B1 P1 Ta2(11$\bar{2}$0) slab (P6$_{3}$/mmc), 6.6-Å-thick slab | vdW-DF2 | work function 4.48 eV
As1 Pd2 Te1(11$\bar{2}$0) slab (P$\bar{6}$m2), 9.9-Å-thick slab | r2SCAN+SOC | work function 4.88 eV
UPt intermetallic (R$\bar{3}$m), (11$\bar{2}$0) surface plane, 4.3-Å-thick slab | DFT-HSE06 | work function 3.90 eV
Sc$_{2}$BiS (scandium bismuth sulfide) (R$\bar{3}$m), (11$\bar{2}$0) surface plane, 3.8-Å-thick slab | DFT-HSE06 | work function 3.58 eV
Ca$_{5}$LaN$_{4}$ (calcium lanthanum nitride) (C2/m), (010) surface plane, 3.6-Å-thick slab | r2SCAN+SOC | work function 2.22 eV
NbRu5Al4 (P4/mmm), (110) surface, 8.6 Å film | SG4 | work function 4.64 eV
C4 Si1 Ta1 Zr2(11$\bar{2}$0) slab (P3m1), 5.1-Å-thick slab | DFT-HSE06 | work function 3.45 eV
TaRu5Si4 (P4/mmm), (110) surface, 4.1 Å film | vdW-DF-C09 | work function 4.69 eV
MoAl$_{4}$ intermetallic (I4/m), (001) surface plane, 10.5-Å-thick slab | DFT-HSE06 | work function 4.40 eV
Ti$_{4}$C (titanium carbide) (R$\bar{3}$m), (10$\bar{1}$1) surface plane, 7.7-Å-thick slab | DFT-PBEsol | work function 3.30 eV
FeCoNi$_{3}$ intermetallic (Cmcm), (001) surface plane, 3.5-Å-thick slab | DFT-PBEsol | work function 4.81 eV
Ta$_{4}$Al$_{5}$ intermetallic (I4/mmm), (110) surface plane, 12.5-Å-thick slab | r2SCAN+SOC | work function 4.53 eV